Computed values

With binary-encounter-Bethe (BEB) theory on G0W0 levels//ωB97X-D3(BJ), we obtain for gaseous OsO (name: osmium monoxide) (remark: not checked against measurements; a ground state's spin is unsure; spin-contaminated; lacks the spin-orbit correction) a total electron-impact ionization cross section at 70 eV of 8.25 Å², a total electron-impact ionization cross section at 100 eV of 8.00 Å², a total electron-impact ionization cross section at 200 eV of 6.43 Å², a total electron-impact ionization cross section at 500 eV of 3.85 Å² and a total electron-impact ionization cross section at 1000 eV of 2.35 Å². With binary-encounter-Bethe (BEB) theory on G0W0 levels//ωB97X-D3(BJ), we obtain for gaseous PCl2 (name: phosphorus dichloride) (remark: not checked against measurements) a total electron-impact ionization cross section at 70 eV of 10.4 Å², a total electron-impact ionization cross section at 100 eV of 9.78 Å², a total electron-impact ionization cross section at 200 eV of 7.39 Å², a total electron-impact ionization cross section at 500 eV of 4.17 Å² and a total electron-impact ionization cross section at 1000 eV of 2.48 Å². Calculations on gaseous CoCl2(PH3) (name: dichloro(phosphine)cobalt) with binary-encounter-Bethe (BEB) theory on G0W0 levels//ωB97X-D3(BJ) (remark: not checked against measurements) yield a total electron-impact ionization cross section at 70 eV of 14.4 Å², a total electron-impact ionization cross section at 100 eV of 14.1 Å², a total electron-impact ionization cross section at 200 eV of 11.6 Å², a total electron-impact ionization cross section at 500 eV of 7.07 Å² and a total electron-impact ionization cross section at 1000 eV of 4.37 Å². With binary-encounter-Bethe (BEB) theory on G0W0 levels//ωB97X-D3(BJ), we obtain for gaseous InMe2(SiH3) (name: dimethyl(silyl)indium) (remark: not checked against measurements) a total electron-impact ionization cross section at 70 eV of 16.1 Å², a total electron-impact ionization cross section at 100 eV of 15.4 Å², a total electron-impact ionization cross section at 200 eV of 12.0 Å², a total electron-impact ionization cross section at 500 eV of 7.00 Å² and a total electron-impact ionization cross section at 1000 eV of 4.26 Å². With binary-encounter-Bethe (BEB) theory on G0W0 levels//ωB97X-D3(BJ), we obtain for gaseous SiH2(NCO) (name: dihydrido(isocyanato)silicon) (remark: not checked against measurements) a total electron-impact ionization cross section at 70 eV of 8.56 Å², a total electron-impact ionization cross section at 100 eV of 8.39 Å², a total electron-impact ionization cross section at 200 eV of 6.75 Å², a total electron-impact ionization cross section at 500 eV of 4.01 Å² and a total electron-impact ionization cross section at 1000 eV of 2.44 Å². With binary-encounter-Bethe (BEB) theory on G0W0 levels//ωB97X-D3(BJ), we obtain for gaseous RhH(PF3)4 (name: hydridotetrakis(trifluorophosphine)rhodium) (remark: not checked against measurements) a total electron-impact ionization cross section at 70 eV of 27.6 Å², a total electron-impact ionization cross section at 100 eV of 29.1 Å², a total electron-impact ionization cross section at 200 eV of 26.1 Å², a total electron-impact ionization cross section at 500 eV of 17.0 Å² and a total electron-impact ionization cross section at 1000 eV of 10.7 Å². Calculations on gaseous Ru(NH2)(hfac)(CO)2 (name: amidodicarbonyl(hexafluoroacetylacetonato)ruthenium) with binary-encounter-Bethe (BEB) theory on Hartree-Fock orbitals with an ωB97M-V threshold (remark: not checked against measurements) yield a total electron-impact ionization cross section at 70 eV of 25.0 Å², a total electron-impact ionization cross section at 100 eV of 26.4 Å², a total electron-impact ionization cross section at 200 eV of 23.6 Å², a total electron-impact ionization cross section at 500 eV of 15.2 Å² and a total electron-impact ionization cross section at 1000 eV of 9.61 Å². With binary-encounter-Bethe (BEB) theory on G0W0 levels//ωB97X-D3(BJ), we obtain for gaseous GeCl2(OMe2) (name: dichloro(dimethyl ether)germanium) (remark: not checked against measurements) a total electron-impact ionization cross section at 70 eV of 18.6 Å², a total electron-impact ionization cross section at 100 eV of 17.8 Å², a total electron-impact ionization cross section at 200 eV of 13.8 Å², a total electron-impact ionization cross section at 500 eV of 7.96 Å² and a total electron-impact ionization cross section at 1000 eV of 4.78 Å². With binary-encounter-Bethe (BEB) theory on G0W0 levels//ωB97X-D3(BJ), we obtain for gaseous AsMe2(OSiMe3) (name: dimethyl(trimethylsiloxy)arsine) (remark: not checked against measurements) a total electron-impact ionization cross section at 70 eV of 25.3 Å², a total electron-impact ionization cross section at 100 eV of 24.3 Å², a total electron-impact ionization cross section at 200 eV of 18.9 Å², a total electron-impact ionization cross section at 500 eV of 10.9 Å² and a total electron-impact ionization cross section at 1000 eV of 6.55 Å². With binary-encounter-Bethe (BEB) theory on G0W0 levels//ωB97X-D3(BJ), we obtain for gaseous Zr(NMe2)3(O2CH) (name: tris(dimethylamido)(formato)zirconium) (remark: not checked against measurements) a total electron-impact ionization cross section at 70 eV of 36.4 Å², a total electron-impact ionization cross section at 100 eV of 35.7 Å², a total electron-impact ionization cross section at 200 eV of 28.6 Å², a total electron-impact ionization cross section at 500 eV of 16.9 Å² and a total electron-impact ionization cross section at 1000 eV of 10.3 Å². With binary-encounter-Bethe (BEB) theory on G0W0 levels//ωB97X-D3(BJ), we obtain for gaseous SeH(vinyl) (name: hydrido(vinyl)selenium) (remark: not checked against measurements) a total electron-impact ionization cross section at 70 eV of 10.0 Å², a total electron-impact ionization cross section at 100 eV of 9.45 Å², a total electron-impact ionization cross section at 200 eV of 7.17 Å², a total electron-impact ionization cross section at 500 eV of 4.06 Å² and a total electron-impact ionization cross section at 1000 eV of 2.43 Å². With binary-encounter-Bethe (BEB) theory on G0W0 levels//ωB97X-D3(BJ), we obtain for gaseous WOS2 (name: oxodisulfidotungsten) (remark: not checked against measurements) a total electron-impact ionization cross section at 70 eV of 14.4 Å², a total electron-impact ionization cross section at 100 eV of 13.7 Å², a total electron-impact ionization cross section at 200 eV of 10.6 Å², a total electron-impact ionization cross section at 500 eV of 6.15 Å² and a total electron-impact ionization cross section at 1000 eV of 3.70 Å². With binary-encounter-Bethe (BEB) theory on G0W0 levels//ωB97X-D3(BJ), we obtain for gaseous SnClI (name: chloroiodotin) (remark: not checked against measurements) a total electron-impact ionization cross section at 70 eV of 13.4 Å², a total electron-impact ionization cross section at 100 eV of 12.2 Å², a total electron-impact ionization cross section at 200 eV of 8.81 Å², a total electron-impact ionization cross section at 500 eV of 4.81 Å² and a total electron-impact ionization cross section at 1000 eV of 2.82 Å². Calculations on gaseous PH2(NEt2) (name: (diethylamino)phosphine) with binary-encounter-Bethe (BEB) theory on G0W0 levels//ωB97X-D3(BJ) (remark: not checked against measurements) yield a total electron-impact ionization cross section at 70 eV of 18.8 Å², a total electron-impact ionization cross section at 100 eV of 18.0 Å², a total electron-impact ionization cross section at 200 eV of 14.0 Å², a total electron-impact ionization cross section at 500 eV of 8.09 Å² and a total electron-impact ionization cross section at 1000 eV of 4.87 Å². With binary-encounter-Bethe (BEB) theory on G0W0 levels//ωB97X-D3(BJ), we obtain for gaseous ZnH(OiPr) (name: hydrido(isopropoxo)zinc) (remark: not checked against measurements) a total electron-impact ionization cross section at 70 eV of 13.6 Å², a total electron-impact ionization cross section at 100 eV of 13.6 Å², a total electron-impact ionization cross section at 200 eV of 11.4 Å², a total electron-impact ionization cross section at 500 eV of 7.18 Å² and a total electron-impact ionization cross section at 1000 eV of 4.52 Å². Calculations on gaseous ZnMe(SiH3) (name: methyl(silyl)zinc) with binary-encounter-Bethe (BEB) theory on G0W0 levels//ωB97X-D3(BJ) (remark: not checked against measurements) yield a total electron-impact ionization cross section at 70 eV of 11.1 Å², a total electron-impact ionization cross section at 100 eV of 10.7 Å², a total electron-impact ionization cross section at 200 eV of 8.60 Å², a total electron-impact ionization cross section at 500 eV of 5.29 Å² and a total electron-impact ionization cross section at 1000 eV of 3.32 Å².